compound & symmetry & observed & method & theoretical density [g/cm³] & energy relative to competing phases [meV atom⁻¹] & crystal binding energy relative to isolated atoms [eV atom⁻¹] & DOS(E$_{F}$) [per eV per atom] \\
\hline
As & Cmmm, no. 65 & As (R-3m): cohesive energy 302.5 kJ/mol (enthalpy of atomisation); As (metallic, trigonal, R-3m): density 5.727 g/cm³ & DFT-PBE & 5.72 & 147 & 2.82 & 0.47 \\